HSE06 run on Sr2Pd2Zn3 (C2/m, no. 12), neutral palladium-on-zinc antisite (4-fold site), 28-atom simulation cell finished: density of states within about 0.4 eV of the Fermi level = 0.365 states/eV per atom
PBEsol run on Ru3Sn2S2 (R-3m, no. 166), neutral tin-site vacancy (6-fold site), 28-atom simulation cell finished: density of states within about 0.4 eV of the Fermi level = 1.062 states/eV per atom
r2SCAN+SOC run on YNi2Al3 (P6/mmm, no. 191), neutral yttrium-site vacancy (6-fold site), 36-atom simulation cell finished: density of states within about 0.4 eV of the Fermi level = 0.426 states/eV per atom
mBEEF run on CrPtPd6 (P4/mmm, no. 123), gold incorporated on the platinum sublattice, site fraction 1/4 finished: density of states within about 0.4 eV of the Fermi level = 1.202 states/eV per atom, spin polarisation near the Fermi level = 39.30 %, largest spin moment on one atom = 3.525 μB
r2SCAN run on Zr4NbZn3 (P4/mmm, no. 123), tantalum incorporated on the niobium sublattice, site fraction 1/4 finished: density of states within about 0.4 eV of the Fermi level = 0.826 states/eV per atom
PBEsol run on Mg3AgIn (Pm-3m, no. 221) finished: density of states within about 0.4 eV of the Fermi level = 0.333 states/eV per atom
r2SCAN run on VRh (P4/mmm), Cd substituting for Rh, 1 in 16 finished: density of states within about 0.4 eV of the Fermi level = 0.946 states/eV per atom
PBEsol run on Rh3Cu (I4/mmm, no. 139), silver incorporated on the copper sublattice, site fraction 1/8 finished: density of states within about 0.4 eV of the Fermi level = 1.216 states/eV per atom
vdW-DF-cx run on D019 WCo3 (P6_3/mmc, no. 194), titanium incorporated on the tungsten sublattice, site fraction 1/6 finished: density of states within about 0.4 eV of the Fermi level = 0.923 states/eV per atom, spin polarisation near the Fermi level = -1.44 %, net spin moment of the cell = 1.183 μB, largest spin moment on one atom = 0.080 μB
HSEsol run on Ti4C3Bi (R-3m, no. 166), neutral titanium-site vacancy (6-fold site), 32-atom simulation cell finished: density of states within about 0.4 eV of the Fermi level = 0.387 states/eV per atom
HSE06 run on Zr4IrRh2Co (Pm, no. 6) finished: density of states within about 0.4 eV of the Fermi level = 0.450 states/eV per atom
PBEsol run on TiTaN (P3m1, no. 156) finished: density of states within about 0.4 eV of the Fermi level = 0.337 states/eV per atom, shear modulus (Hill average) = 131.7 GPa, Young's modulus (Hill average) = 335.4 GPa, elastic constant C11 = 453.3 GPa, elastic constant C12 = 154.5 GPa, elastic constant C13 = 136.2 GPa
N12 run on VMoSb4 (Cm, no. 8) finished: density of states within about 0.4 eV of the Fermi level = 0.511 states/eV per atom
PBEsol+SOC run on L21 MnCu2Al, silicon incorporated on the aluminum sublattice, Si doping level: 25% (remark: doubtful: the k-mesh, or the interpolation on it, may be too coarse) finished: density of states within about 0.4 eV of the Fermi level = 0.380 states/eV per atom
r2SCAN run on MoPt4 (I4/mmm, no. 139), silver incorporated on the platinum sublattice (next to 12 Pt), Ag doping level: 5% finished: density of states within about 0.4 eV of the Fermi level = 0.879 states/eV per atom
r2SCAN+SOC run on Ta2Nb4MoC7 (R-3m, no. 166), boron incorporated on the carbon sublattice (site 2 of 4), B doping level: 14.3% finished: density of states within about 0.4 eV of the Fermi level = 0.377 states/eV per atom